Calculated properties

crystal & space group & case & theory & a-axis length [Å] & cell length b [Å] & length of lattice vector c [Å] & mean dopant-site bond length (CN = 6) [Å] & ΔV/V (per-atom volumes) [%] \\
\hline
monoclinic SrCa₂LaIr & P2/m & iron substitutional on iridium, sublattice concentration 1/6 & r²SCAN & 5.519 & 5.826 & 5.821 & 2.938 & 1.059 \\